Computed values

[LDA] V3CoIr2 (C2/m, #12) (remark: doubtful: it includes the strain energy of another functional's geometry): energy of mixing ΔE_mix (reference states: VIr and VCo, both in space group P4/mmm) = -0.812 meV/atom
[RPA@r²SCAN] V3Co2Ir (C2/m, #12): energy of mixing ΔE_mix (reference states: VIr and VCo, both in space group P4/mmm) = -14.79 meV/atom